First-principles data

Compound, Case, Theory, Remark, ΔE_diss(0 K) [eV]
gas-phase fragmentation of Ni(N2) into atomic nickel and N2, -, PBE0-D3(BJ)//ωB97X-D3(BJ), not checked against measurements, 0.29
gas-phase dissociation CF3COMe → CF3CO + CH3, "parent molecule: 1,1,1-trifluoroacetone", ωB97M-V//ωB97X-D3(BJ), not checked against measurements, 3.83
the gas-phase dissociation SiClBr2I → SiClBr2 + I, -, B2GP-PLYP-D3(BJ)//ωB97X-D3(BJ), not checked against measurements, 2.99
gas-phase dissociation TiCp2Me2 → TiCpMe2 + Cp, -, ωB97M-V//ωB97X-D3(BJ), not checked against measurements, 3.06